DFT results

[r2SCAN] ZnBe2Si3N6 in C222: calculated band-gap energy = 3.80 eV